Simulation summary

interstitially incorporated Ru in amorphous Cu₅₀Zr₅₀, atom relaxed after insertion at the largest voids, unweighted mean over sites
functional: RPBE on r²SCAN geometries
remark: not checked against measurements; a learned potential made the glass
dissolution energy relative to bulk Ru: -0.52 eV

isolated neutral He–Li diatomic system, lowest-energy state found, zero impact parameter, as a function of c.m. collision energy
functional: scalar-relativistic r²SCAN
remark: not checked against measurements
closest-approach distance at 1 eV: 1.302 Å
closest-approach distance at 3 eV: 1.032 Å
closest-approach distance at 10 eV: 0.771 Å
closest-approach distance at 30 eV: 0.541 Å
closest-approach distance at 100 eV: 0.3026 Å
closest-approach distance at 300 eV: 0.1512 Å

non-crystalline In–Ga–Zn oxide with [In]:[Ga]:[Zn] = 1:1:2, O atom (bonded to 1 In, 1 Ga and 2 Zn; to 1 In, 1 Ga and 1 Zn without the defect; 3.96 Å from the defect) at interstitial H (charge -1; as H on metal; nearest metals Ga at 1.6 Å, Zn at 2.1 Å, Ga at 2.6 Å, Zn at 2.7 Å and Ga at 3.1 Å)
functional: r²SCAN
remark: not checked against measurements; a learned potential made the glass; usually not the lowest form at this charge; without the cell's charged background, about 0.2 eV higher per unit of positive charge; with the core hole its sign may differ
initial-state O 1s core-level binding energy shift relative to the O average in the defect-free film: 0.02 eV
ΔE_B(O 1s, initial state) with respect to the same site in the defect-free cell: -0.11 eV

gas-phase EI fragmentation pathway Nb(SH)₅ + e⁻ → [Nb(SH)₄]⁺ + SH + 2e⁻
functional: ωB97M-V//ωB97X-D3(BJ)
remark: not checked against measurements
thermodynamic threshold (T = 0 K): 9.28 eV